{"formula": "3C-SiC", "sg": "F-43m, No. 216", "case": "gadolinium atom occupying a silicon lattice site, best-case growth conditions for incorporation, μ_Gd = -1.19 eV and μ_Si = -0.59 eV with the elemental standard states as zero", "xc": "r2SCAN with HSE06 band edges", "remark": "not converged with the cell's size; the guest's 4f shell is frozen; not checked against measurements", "formation energy with Fermi level at valence band top (charge 0) [eV]": 5.40, "formation energy with Fermi level at valence band top (charge -1) [eV]": 6.61, "formation energy with Fermi level in mid gap [eV]": 5.40}
{"formula": "B-Nb2O5", "sg": "C2/c", "case": "interstitial Cu, with the pure elements as reservoirs", "xc": "HSE06", "remark": "a lower state may be missing; not checked against measurements", "formation energy with Fermi level at valence band top (charge 0) [eV]": 1.83}
{"formula": "h-BN", "sg": "P63/mmc", "case": "Mo on B's site, with the pure elements as reservoirs", "xc": "HSE06", "remark": "a hybrid suits this metal reservoir poorly; not checked against measurements", "formation energy with Fermi level at valence band top (charge -2) [eV]": 16.29}
{"formula": "GaAs", "case": "hydrogen atom occupying an arsenic lattice site, best-case growth conditions for incorporation, μ_H = -0.71 eV and μ_As = -0.9 eV with the elemental standard states as zero", "xc": "r2SCAN with HSE06 band edges", "remark": "not checked against measurements", "formation energy with Fermi level at valence band top (charge +2) [eV]": 2.18, "formation energy with Fermi level at valence band top (charge +1) [eV]": 2.84, "formation energy with Fermi level at valence band top (charge 0) [eV]": 3.16, "formation energy with Fermi level at valence band top (charge -1) [eV]": 4.28, "formation energy with Fermi level at valence band top (charge -2) [eV]": 5.21, "formation energy with Fermi level at valence band top (charge -3) [eV]": 6.98}
{"formula": "cubic SrTiO3", "sg": "Pm-3m, No. 221", "case": "zinc at an interstitial site, best-case growth conditions for incorporation, μ_Zn = 0 eV with the elemental standard state as zero", "xc": "r2SCAN with HSE06 band edges", "remark": "a lower state may be missing; not checked against measurements", "formation energy with Fermi level at valence band top (charge +2) [eV]": -1.41, "formation energy with Fermi level in mid gap [eV]": 1.92}
{"formula": "2H-MoTe2", "sg": "P6_3/mmc, No. 194", "case": "phosphorus at an interstitial site, best-case growth conditions for incorporation, μ_P = -0.53 eV with the elemental standard state as zero", "xc": "r2SCAN+rVV10 with HSE06 band edges", "remark": "a lower state may be missing; not checked against measurements", "formation energy with Fermi level at valence band top (charge +1) [eV]": 0.89, "formation energy with Fermi level at valence band top (charge -1) [eV]": 3.04, "formation energy with Fermi level in mid gap [eV]": 1.48}
{"formula": "ZnInGaO4", "sg": "R3m, No. 160", "case": "yttrium atom occupying an indium lattice site, best-case growth conditions for incorporation, μ_Y = -8.16 eV and μ_In = -2.98 eV with the elemental standard states as zero", "xc": "r2SCAN with HSE06 band edges", "remark": "not checked against measurements", "formation energy with Fermi level at valence band top (charge 0) [eV]": 0.51, "formation energy with Fermi level in mid gap [eV]": 0.51}
{"formula": "GaSb", "case": "ruthenium at an interstitial site, best-case growth conditions for incorporation, μ_Ru = -0.71 eV with the elemental standard state as zero", "xc": "r2SCAN+rVV10 with HSE06 band edges", "remark": "an unsure finite-size correction; a lower state may be missing; the guest may have taken a host atom's site; not checked against measurements", "formation energy with Fermi level at valence band top (charge +1) [eV]": 2.94}
{"formula": "ferroelectric orthorhombic HfO2", "case": "molybdenum atom occupying a hafnium lattice site, best-case growth conditions for incorporation, μ_Mo = 0 eV and μ_Hf = -5.01 eV with the elemental standard states as zero", "xc": "r2SCAN with HSE06 band edges", "remark": "not checked against measurements", "formation energy with Fermi level at valence band top (charge +2) [eV]": -4.12, "formation energy with Fermi level at valence band top (charge +1) [eV]": -1.80, "formation energy with Fermi level at valence band top (charge 0) [eV]": 0.81, "formation energy with Fermi level at valence band top (charge -1) [eV]": 4.72, "formation energy with Fermi level at valence band top (charge -2) [eV]": 9.89, "formation energy with Fermi level at valence band top (charge -3) [eV]": 15.17}
{"formula": "HfZrO4", "sg": "P-1", "case": "interstitial Li, an ordered alloy, in the growth that favours it most, with chemical potentials relative to the elements of -0.61 eV for Li", "xc": "r2SCAN with HSE06 band edges + a polaron self-interaction correction", "remark": "a lower state may be missing; not checked against measurements", "formation energy with Fermi level at valence band top (charge 0) [eV]": 1.63}
{"formula": "2H-MoS2", "sg": "P63/mmc", "case": "Ca on Mo's site, in the growth that favours it most, with chemical potentials relative to the elements of -4.95 eV for Ca and -2.97 eV for Mo", "xc": "r2SCAN+rVV10 with HSE06 band edges", "remark": "not checked against measurements", "formation energy with Fermi level at valence band top (charge 0) [eV]": 4.89, "formation energy with Fermi level at valence band top (charge -1) [eV]": 5.16, "formation energy with Fermi level at valence band top (charge -2) [eV]": 5.94, "formation energy with Fermi level in mid gap [eV]": 4.42}
{"formula": "ferroelectric orthorhombic ZrO2", "case": "arsenic at an interstitial site, best-case growth conditions for incorporation, μ_As = 0 eV with the elemental standard state as zero", "xc": "r2SCAN with HSE06 band edges", "remark": "a lower state may be missing; the guest may have taken a host atom's site; not checked against measurements", "formation energy with Fermi level at valence band top (charge -3) [eV]": 17.84}